DFT results

We ran RPBE//r²SCAN+rVV10 on the etch step (*N)SiF3 + H2O(g) + H2O(g) → *NH + H2O(g) + SiF3(OH)(g) (H2O breaking the last Si-N back bond, with a second H2O as the proton's relay; once the site has reacted with 2 HF; the site also has a dative bond) on β-Si3N4(0001) with 6.0 NH2 and 6.0 NH per nm² (1.50 nm² cell) (remark: not checked against measurements; other bonds change too; the by-product is still bonded; the reference surface relaxed to a lower form) and found that its reaction energy to the adsorbed products, referenced to the separated reactants, excluding desorption is -0.83 eV and its E_des of both gaseous products is 0.14 eV.

We ran rev-vdW-DF2 on r²SCAN+rVV10 geometries on the reaction B-O + NH3 → B-NH2 + H-O of one molecule with one B-O bond in borophosphosilicate glass with a 3:2:14 molar ratio of boron to phosphorus to silicon (model composition Si₂₈B₆P₄O₇₅) (lowest found in a search over such bonds) (remark: the same calculation in r2SCAN+rVV10 missed its lab check on reaction energies; the glass is a bond-switching model) and found that its energy of reaction from the separated gas molecule and glass, negative when energetically favored is -0.68 eV.

When the reaction W((CH3)3CN)(N(CH3)2)* → W(N(CH3)2)* + (CH3)3CN* on Si-terminated tetragonal WSi2(112) is calculated with RPBE//rev-vdW-DF2 (remark: this method puts whole depositions too far uphill), the surface reaction energy ΔE, each adsorbate in its own cell is 0.41 eV.

We ran r²SCAN+rVV10//rev-vdW-DF2 on Al(C₂H₅)₂I(a) → Al(C₂H₅)₂(a) + I(a) on the Al-terminated (110) face of Al₃Ta (remark: this method puts whole depositions too far uphill) and found that its surface reaction energy ΔE, each adsorbate in its own cell is 0.41 eV.

When the etch step (*O)Si(CH3)3 + FNO(g) → (*O)SiF(CH3)2 + CH3(NO)(g) (FNO replacing CH3) on α-cristobalite SiO₂(101) with 2.4 -OSi(CH3)3 nm⁻² and 2.4 OH nm⁻² (1.63 nm² cell) is calculated with rev-vdW-DF2//r²SCAN+rVV10 (remark: not checked against measurements; a structure isn't fully relaxed), the reaction energy to the adsorbed products, referenced to the separated reactants, excluding desorption is -2.08 eV.

When the reaction [C4H10O3P]* + Mo(CO)6 → [C4H10O3P]Mo(CO)5* + CO at a full inhibitor layer of butylphosphonic acid (bound by BuPO3H2 → PC4H10O3* + ½ H2; 5.4 per nm²), less one molecule per cell, on clean (110) surface of tungsten (1.48 nm² cell) is calculated with r²SCAN+rVV10 (remark: not checked against measurements; the reference layer relaxed to a lower form; the separated products may be too high), the reaction energy to the fully separated products, referenced to the separated reactants is 1.53 eV.

When the reaction Mo(C6H6)2* → Mo(C6H6)* + C6H6* on Mo(110) is calculated with optB88-vdW//rev-vdW-DF2 (remark: this method puts whole depositions too far uphill), the surface reaction energy ΔE, each adsorbate in its own cell is -3.30 eV.

We ran rev-vdW-DF2//r²SCAN+rVV10 on the reaction triazole → C2H2N3* + H* (by N-H scission, with the H going to the surface's N; triazole = 1,2,4-triazole) on clean (100)-oriented TiN surface (1.16 nm² cell) (remark: not checked against measurements) and found that its reaction energy before product desorption, relative to the separated reactants, with the surface annealed is -1.15 eV.

When the reaction CoCp2 → Co(C5H5)* + C5H5* (CoCp2 = bis(cyclopentadienyl)cobalt) at a full inhibitor layer of acetylacetone (enol) (bound by Hacac → C5H7O2* + ½ H2; 2.7 per nm²), less one molecule per cell, on bare Cu(111) (1.48 nm² cell) is calculated with r²SCAN+rVV10 (remark: not checked against measurements; the inhibitors move aside, over an unknown barrier), the ΔE_rxn (separated reactants → adsorbed products) is -1.34 eV.

When the reaction Si-H* + PH3 → Si-PH2* + H2 on Si(110), with one H on each top Si atom (1.25 nm² cell) is calculated with HSE06-D3(BJ)//r²SCAN+rVV10 (remark: not checked against measurements), the ΔE_rxn (separated reactants → adsorbed products) is -0.31 eV, the reaction energy to the fully separated products, referenced to the separated reactants is -0.26 eV and the energy cost of desorbing the volatile by-product is 0.05 eV.

We ran rev-vdW-DF2 on the bond-breaking step that turns adsorbed CH₃NCH₂ into adsorbed CH₃NCH plus hydrogen adatom on Al/Ni-terminated NiAl(110) (remark: not checked against measurements) and found that its surface reaction energy ΔE, each adsorbate in its own cell is -0.13 eV.

We ran optB88-vdW//rev-vdW-DF2 on the reaction Ir(C2H4)2(Cp)* → Ir(cyclo[CCHCHCHCH])(C2H4)2* + H* on Ir(211) (remark: this method puts whole depositions too far uphill) and found that its surface reaction energy ΔE, each adsorbate in its own cell is -1.86 eV.

When the reaction Si-O + HBr → Si-Br + H-O of one molecule with one Si-O bond in amorphous Si₂N₂O network (at one 1.63 Å bond picked as typical, with the attacked Si bonded to 2 O and 2 N, and the leaving O to 2 Si at an angle of 135° to the bond) is calculated with r²SCAN on r²SCAN+rVV10 geometries (remark: the same calculation in r2SCAN+rVV10 missed its lab check on reaction energies; a learned potential made the glass), the energy of reaction from the separated gas molecule and glass, negative when energetically favored is 2.54 eV.

When CO₂* dissociation to CO* + O* on O/Rh(111) with an initial coverage of 6.0 O atoms/nm² (1.01 nm² cell) is calculated with RPBE//rev-vdW-DF2 (remark: not checked against measurements), the surface reaction energy ΔE, each adsorbate in its own cell is 0.36 eV.

When the reaction Ru(CH2CHCHCH2)* → Ru(CH2CHCHCH)* + H* on Ru(10-15) is calculated with r²SCAN+rVV10//rev-vdW-DF2 (remark: this method puts whole depositions too far uphill), the surface reaction energy ΔE, each adsorbate in its own cell is -0.36 eV.

We ran r²SCAN+rVV10 on the reaction Ru(chd)(CO)3 → Ru(chd)(CO)2* + CO* (Ru(chd)(CO)3 = tricarbonyl(1,3-cyclohexadiene)ruthenium) on bare Pt(111) (1.07 nm² cell) (remark: not checked against measurements; its electronic state is in doubt) and found that its reaction energy before product desorption, relative to the separated reactants, with the surface annealed is -4.30 eV.